Computed values

1. rhombohedral ordered HgSe0.2S0.8 (R3m), (11-23) facet: r2SCAN surface energy 0.2 J/m2
2. tetragonal Ga16Ge8TeS7 (I-4), (114) facet: r2SCAN surface energy 0.7 J/m2
3. orthorhombic ZnGa2GeN4 (Pmn21), (010) facet: r2SCAN surface energy 1.8 J/m2
4. trigonal barium tantalum oxide Ba4Ta2O9 (P321), (10-11) facet: r2SCAN surface energy 0.7 J/m2
5. MnBe2Si (R3m), (10-14) surface: PBEsol surface energy 1.8 J/m2
6. monoclinic Be2Sn2AsP3 (C2), (100) facet: r2SCAN+rVV10 surface energy 1.1 J/m2
7. rhombohedral vanadium molybdenum oxide V3MoO6 (R3), (01-12) facet: r2SCAN+U+rVV10 surface energy 1.6 J/m2
8. RbIrS2 (R-3m), (0001) surface: r2SCAN (remark: may be polar) surface energy 1.2 J/m2
9. monoclinic hafnium molybdenum carbide Hf2Mo2C3 (C2/m), (201) facet: r2SCAN surface energy 2.3 J/m2
10. monoclinic CsPI3 (P21/c), (001) facet: r2SCAN+rVV10 surface energy 0.1 J/m2
11. tetragonal Ta-In compound Ta3In (P4/mmm), (001) facet: r2SCAN surface energy 1.8 J/m2
12. triclinic sodium copper gallium oxide NaCu7Ga8O16 (P1), (10-2) facet: r2SCAN (remark: may be polar) surface energy 1.0 J/m2
13. cubic lead bismuth telluride Pb15BiTe16 (Im-3m), (100) facet: r2SCAN surface energy 0.2 J/m2
14. orthorhombic Cu2CdSnTe2Se2 (Fmm2), (001) facet: r2SCAN+rVV10 surface energy 0.4 J/m2
15. Ag2ZnSnS4 (I-4), (100) surface: r2SCAN+rVV10 surface energy 0.7 J/m2
16. monoclinic mercury indium telluride HgIn4Te3 (P2/c), (111) facet: r2SCAN+rVV10 surface energy 0.4 J/m2